Calculated properties

[ωB97M-V//r2SCAN+rVV10] amorphous Ta2O5 with 4.7 OH per nm² after the reaction O-H* + Ru(EtCp)(dmpd) → O-Ru(EtCp)* + Hdmpd, reaction Ru(EtCp)* + H2 → RuH(EtCp)* + H* (with that H on an atom that held the fragment), 1.27 nm² cell (remark: not checked against measurements; a bond of the adsorbed molecule is much longer than in the gas; one patch of a glass that a learned potential made; the precursor's own reaction is doubtful; the slab has a lower form): activation barrier (from the adsorbed state) = 1.32 eV